DFT results

BaYCuSe3 (No. 63), (001)-plane biaxial strain: -3% by DFT (PBEsol) => energy relative to the unstrained cell 17.31 meV/atom, mean in-plane stress, positive in tension -3.941 GPa
LaH2I (No. 166), +4.5% shear, axes [11-20] and [1-100] by PET-MAD-S 1.6+D3(BJ) (machine-learned potential) => energy relative to the unstrained cell 4.685 meV/atom, shear stress 1.611 GPa